formula & symmetry & functional & volume [Å³ per atom] \\
\hline
Pt$_{16}$Hf$_6$Si$_7$ & No. 225 & DFT (r2SCAN) & 15.6 \\
BiTlMg & No. 129 & r²SCAN+rVV10 & 30.4 \\